Simulation summary

formula; system; functional; remark; lower bound on the transition state's imaginary frequency [cm-1]
hydroxylated α-Al2O3(0001), with 15.3 bridging OH per nm²; reaction O-H* + NbF5 → O-NbF4* + HF (first ligand exchange), slab area 1.37 nm² per cell; r2SCAN+rVV10; so low a frequency is only rough; 181